Simulation summary

Task: estimate the DFT-r2SCAN result for substitutional antimony on the vanadium site (12-fold site) in V5S4 in I4/m (1 in 15).
Answer: unit-cell edge length a 9.139 Å, lattice parameter c 3.100 Å, mean dopant-site bond length (CN = 12) 2.714 Å and change in average atomic volume 2.511 %

Task: estimate the DFT-r2SCAN result for Zn2WO4 in C2/c.
Answer: unit-cell edge length a 7.925 Å, b 10.90 Å, lattice parameter c 4.787 Å, ρ 6.721 g/cm^3, average nearest-neighbor distance 1.872 Å and lattice angle β of the conventional cell 115.2 degrees

Task: estimate the DFT-r2SCAN result for Ti3RhPt2 in P4/mmm.
Answer: unit-cell edge length a 2.843 Å, lattice parameter c 11.21 Å, ρ 11.67 g/cm^3, average nearest-neighbor distance 2.728 Å and min. internuclear distance 2.679 Å

Task: estimate the DFT-r2SCAN result for P substituting for As (next to 1 Ga and 3 In) in In6GaAs3Sb4 in P1 (1 in 6).
Answer: unit-cell edge length a 4.443 Å, b 9.948 Å, lattice parameter c 10.88 Å, mean dopant-site bond length (CN = 4) 2.564 Å and change in average atomic volume -0.777 %

Task: estimate the DFT-PBEsol result for Ba2Pd4AuSb3 in P-4m2.
Answer: unit-cell edge length a 4.672 Å and lattice parameter c 10.61 Å

Q: What does DFT-r2SCAN give for Ga substituting for Ge in Mo4AlGeC2 in P-6m2 (1 in 4)?
A: The unit-cell edge length a is 3.069 Å, the lattice parameter c is 13.04 Å, the mean dopant-site bond length (CN = 6) is 2.723 Å and the change in average atomic volume is -0.109 %.

Q: What does DFT-r2SCAN give for Ba3In2Ge4 in C2/m?
A: The unit-cell edge length a is 13.40 Å, the b is 4.450 Å, the lattice parameter c is 9.472 Å, the ρ is 5.869 g/cm^3, the average nearest-neighbor distance is 2.908 Å and the lattice angle β of the conventional cell is 111.0 degrees.

Q: What does DFT-r2SCAN give for Mg6Pt5Au in P2/m?
A: The unit-cell edge length a is 4.644 Å, the b is 5.942 Å and the lattice parameter c is 6.921 Å.

Q: What does DFT-PBEsol give for Pd9CuBi2 in P4/mmm?
A: The unit-cell edge length a is 4.005 Å and the lattice parameter c is 11.82 Å.

Q: What does DFT-PBEsol give for TiAu3Zn3 in R-3?
A: The unit-cell edge length a is 6.655 Å, the lattice parameter c is 18.01 Å, the ρ is 12.04 g/cm^3, the average nearest-neighbor distance is 2.564 Å and the min. internuclear distance is 2.545 Å.

Task: estimate the DFT-r2SCAN result for Bi substituting for Mn in rock-salt MnN in Fm-3m (1 in 16) (remark: not the ground state).
Answer: unit-cell edge length a 4.281 Å, mean dopant-site bond length (CN = 6) 2.308 Å and change in average atomic volume 6.278 %

Task: estimate the DFT-HSE06 result for ordered Cd0.25Zn0.75Se0.5Te0.5 in P3m1.
Answer: unit-cell edge length a 4.246 Å, lattice parameter c 14.09 Å, ρ 5.447 g/cm^3, average nearest-neighbor distance 2.567 Å and min. internuclear distance 2.470 Å

Task: estimate the DFT-r2SCAN result for substitutional selenium on the sulfur site in AgCu2TiS4 in I-42m (1 in 16).
Answer: unit-cell edge length a 5.427 Å, lattice parameter c 10.80 Å, mean dopant-site bond length (CN = 4) 2.479 Å and change in average atomic volume 0.849 %

Q: What does DFT-r2SCAN give for ordered CdSe0.125Te0.875 in P3m1?
A: The unit-cell edge length a is 4.598 Å and the lattice parameter c is 30.10 Å.

Q: What does r²SCAN+D3(BJ) give for In8Se7S in P3m1?
A: The unit-cell edge length a is 4.005 Å and the lattice parameter c is 33.57 Å.

Q: What does DFT-PBEsol give for substitutional zirconium on the platinum site in L12 VPt3 (1 in 24)?
A: The unit-cell edge length a is 3.888 Å, the mean dopant-site bond length (CN = 12) is 2.782 Å and the change in average atomic volume is 1.395 %.

Task: estimate the DFT-r2SCAN result for ZrNiSi in Imm2.
Answer: unit-cell edge length a 3.932 Å, b 6.651 Å and lattice parameter c 6.873 Å

Task: estimate the DFT-r2SCAN result for Pt6Ni2Al in C2/m.
Answer: unit-cell edge length a 8.444 Å, b 3.889 Å, lattice parameter c 8.060 Å, ρ 17.12 g/cm^3, average nearest-neighbor distance 2.594 Å and lattice angle β of the conventional cell 105.4 degrees

Task: estimate the DFT-r2SCAN result for substitutional indium on the silicon site in ScPd5Si in P4/mmm (1 in 4).
Answer: unit-cell edge length a 3.995 Å, lattice parameter c 6.976 Å, mean dopant-site bond length (CN = 8) 2.589 Å and change in average atomic volume 2.904 %

Q: What does DFT-r2SCAN give for P substituting for N in WN2 in Fd-3m (1 in 16)?
A: The unit-cell edge length a is 8.617 Å, the mean dopant-site bond length (CN = 2) is 2.234 Å and the change in average atomic volume is 3.955 %.

Q: What does DFT-PBEsol give for a (110) film of VFeGa (about 10 Å thick)?
A: The unit-cell edge length a is 4.020 Å, the b is 8.984 Å, the average nearest-neighbor distance is 2.341 Å and the distance between the outermost atomic planes is 8.622 Å.

Q: What does DFT-r2SCAN give for Sc4AuZnGa2 in R-3m?
A: The unit-cell edge length a is 4.743 Å and the lattice parameter c is 23.25 Å.

Task: estimate the DFT-r2SCAN result for substitutional rhodium on the iridium site in honeycomb lithium iridate (1 in 6).
Answer: unit-cell edge length a 5.253 Å, b 8.414 Å, lattice parameter c 5.159 Å, mean dopant-site bond length (CN = 6) 2.028 Å and change in average atomic volume -0.308 %

Task: estimate the DFT-r2SCAN result for substitutional gold on the nickel site (site 2 of 2) in CoNi3Al4 in Pmmm (1 in 12) (remark: doubtful: the cells may be in different spin or electronic states, so their differences needn't come from the stated change).
Answer: unit-cell edge length a 2.893 Å and change in average atomic volume 2.985 %